Within GGA-PBEsol, GeCSn₆ in No. 35 is found to have a volume of 29.2 Å³/atom.

Within HSE06, Ta₃TiC₂Pb₂ in No. 156 is found to have a volume of 16.0 Å³/atom.